Computed values

Formula  Space group  System  Method  Remark  Result
amorphous InGaZnO4 containing one interstitial O2 molecule  -  at a site next to a void, relaxing in charge state 0 to triplet O2 with one O not bonded to any metal and the other bonded to Zn at 2.25 Å, Fermi level at the CBM, relative to O2 gas  HSE06  a learned potential made the glass; not checked against measurements, and a related check on crystals missed; without dispersion; one site in one model  formation energy (charge 0) 1.62 eV; formation energy (charge -1) 0.80 eV; formation energy (charge -2) 0.38 eV
oxygen vacancy near the a-SiO2/a-InGaZnO4 interface (model 2)  -  at a depth of 3.0 Å in amorphous SiO2 from interface 2, 2-fold coordinated by Si  HSE06  one site in one model; this method missed its lab check  isotropic Si-29 hyperfine coupling of the atom with the most spin (charge state +1) -1099.5 MHz
hydroxylated α-Al2O3(0001), with 15.3 bridging OH per nm²  -  etch step *Al + *OH + HBr(g) → *Al-Br + H2O(g) (HBr turning OH into H2O), 1.37 nm² cell  rev-vdW-DF2//r²SCAN+rVV10  not checked against measurements  reaction energy (from the separated reactants to the separated products) 0.28 eV; reaction energy (from the separated reactants to the separated products, at the best site found) 0.29 eV
Cu  Fm-3m  decohesion at a (111) layer of interstitial hydrogen atoms, 6.03 H atoms/nm² (1 per 3 primitive surface cells), charge-neutral supercell, cleaved between atomic layers 2.06 Å apart  RPBE on rescaled r²SCAN geometries  not checked against measurements  change in the rigid work of separation per H atom (from the pure crystal's) -0.51 eV; peak traction (in rigid separation, estimated at r2SCAN's peak opening) 15.5 GPa; relative change in the peak traction (from the pure crystal's, estimated at r2SCAN's peak opening) -10.1 %
amorphous In-Ga-Zn oxide (In:Ga:Zn = 1:3:6)  -  O atom (bonded to 1 Ga and 3 Zn; 2.84 Å from the defect) at an O vacancy (charge 0; the missing O was bonded to 1 In, 2 Ga and 1 Zn; nearest metals Ga at 1.6 Å, Ga at 1.7 Å, Zn at 1.8 Å, In at 2.8 Å and Ga at 3.2 Å)  r2SCAN  not checked against measurements; a learned potential made the glass; with the core hole its sign may differ  initial-state O 1s binding-energy shift (relative to its element's mean in the defect-free film) 0.59 eV; initial-state O 1s binding-energy shift (relative to the same atom without the defect) -0.05 eV
bare NiSi(010), in the setting Pnma, whose b is the shortest axis  -  surface Ni atom (bonded to 4 Si, and to 2 C of the adsorbate; 0.2 Å above the adsorbate-free surface's top heavy atom) beside reacted MgCp2 (split into C5H5Mg (on Ni) and C5H5 (on Ni and Si)), coverage 0.89 per nm²  r²SCAN+rVV10  the thin slab distorts; the surface is metastable, as it has a lower form; other products may be lower  shortest bond length Ni-Si 2.22 Å; longest bond length Ni-Si 2.35 Å; shortest bond length Ni-C (to the adsorbate) 2.20 Å; longest bond length Ni-C (to the adsorbate) 2.23 Å
formation of N(CH3)2* and H* from HN(CH3)2* on the Mo/N-terminated β-Mo2N(001) slab  -  -  optB88-vdW//rev-vdW-DF2  not checked against measurements  reaction energy (each species adsorbed separately) 0.00 eV
substitutional B on one Si site 4.5 Å below the Si-terminated CoSi2(111) surface  -  -  r²SCAN+rVV10 on rescaled rev-vdW-DF2 geometries  the same calculation in rev-vdW-DF2 missed its lab check on pure metals; the thin clean slab is slightly more stable with its upper planes slid; a whole plane shifted sideways, so it may depend on the slab's size  substitution energy (B taken from gaseous BH3 minus 3/2 H2, Si returned to solid Si) 0.56 eV
the gas-phase ion-pair formation e⁻ + PhSH → Ph⁺ + SH⁻ + e⁻  -  parent molecule: benzenethiol  B2GP-PLYP-D3(BJ)//ωB97X-D3(BJ)  not checked against measurements  thermochemical threshold energy at 0 K 9.69 eV
gas-phase ligand exchange Al(CH3CH(CH3)O)(CH3)2 + AlH3 → AlH(CH3CH(CH3)O)(CH3) + AlH2(CH3)  -  -  r²SCAN-D4//ωB97X-D3(BJ)  not checked against measurements  reaction enthalpy at 298 K -0.4 kJ/mol
Cl atom loss from gaseous SeCl3 to form SeCl2  -  -  CCSD(T)//ωB97X-D3(BJ)  not checked against measurements  bond dissociation energy at 0 K 0.95 eV
Lu-doped wurtzite Al0.67Sc0.33N with Lu on 16.7% of cation sites  -  unstressed single-domain crystal, disorder represented by a single Al24Sc16Lu8N48 quasirandom cell  HSE06  not checked against measurements  elastic constant C11 270 GPa; elastic constant C12 150 GPa; elastic constant C13 134 GPa; elastic constant C33 156 GPa; elastic constant C44 104 GPa
Ir  Fm-3m  uniaxial tension along [100] superimposed on a constant hydrostatic pressure of 4 GPa, other stress components relaxed, stress and strain relative to the hydrostatic state  r2SCAN  past the first instability in r2SCAN  transverse strain (perpendicular to the load and to [010], at 12.5% tensile strain) -2.8 %; transverse strain (perpendicular to the load and to [010], at 15% tensile strain) -3.4 %; transverse strain (perpendicular to the load and to [010], at 17.5% tensile strain) -3.9 %; transverse strain (perpendicular to the load and to [010], at 20% tensile strain) -4.3 %; transverse strain (perpendicular to the load and to [010], at 22.5% tensile strain) -4.8 %; transverse strain (perpendicular to the load and to [010], at 25% tensile strain) -5.2 %
amorphous Ta2O5 with 4.7 OH per nm²  -  band of the O-H stretch of OH bonded to Ta (3 modes per cell), 1.3 nm² cell  PBEsol  not checked against measurements; one small patch, and a learned potential made the glass; rough, from few k-points  infrared intensity (per cell, summed over both in-plane directions) 76 km/mol
thermal (plasma-free) ALD of Mo on Mo(110), MoOCl4 + H2 chemistry  -  doses: 10 Pa for 2 s then 100 Pa for 10 s, with 5 s purges  a mean-field microkinetic model on r²SCAN+rVV10//rev-vdW-DF2 (worse than guessing on published processes)  this model missed its lab check; saturation is unsure, as dense layers rebuild the surface; no growth of Mo, with solid MoO2 favoured; that may be false, as this functional puts deposition too far uphill  net Mo growth per cycle (100 °C) 0.00 atoms/nm²; net Mo growth per cycle (200 °C) 0.00 atoms/nm²; net Mo growth per cycle (300 °C) 0.00 atoms/nm²; net Mo growth per cycle (400 °C) 0.00 atoms/nm²
nitrogen incorporated in place of oxygen in an amorphous Ga-Zn-O network (Ga-to-Zn ratio of 1 to 2)  -  O site, first coordination shell in the undefected structure: 2 Ga (1.83, 1.85 Å) + 1 Zn (1.99 Å)  HSE06 (relaxed in HSE06)  a learned potential made the glass; not checked against measurements, and a related check on crystals missed; the RPA puts such levels lower in energy; one site in one model  transition level below conduction band (+1/-1) 1.55 eV